Computed values

formula, space group, system, method, theoretical band-gap energy [eV]
HfZr2TiS2O6, C2, -, GW (G₀W₀@r2SCAN), 2.89
CaNiSi2, -, "(11-20)-cut slab, around 8 Å in thickness, indices relative to the ordered structure's axes, outermost Ca exchanged for Ba", DFT-HSE06, 0.00
SrCuMnSe3(110) surface, "Cmcm, orthorhombic", 3.7 Å thick layer, DFT-PBEsol, 0.27
La2OsFeSi4, Pm, -, DFT-r2SCAN, 0.00
ScNb8, "I4/mmm, tetragonal", -, r2SCAN+D3(BJ)+SOC, 0.00
RbLiZnO2, I-4m2, -, mBEEF, 3.01
MgAsTe2Br, "C2/m, monoclinic", -, evGW0@r2SCAN, 1.64
Ti2WRu(110) surface, "P4/mmm, tetragonal", 8.7 Å thick layer, DFT-HSE06, 0.00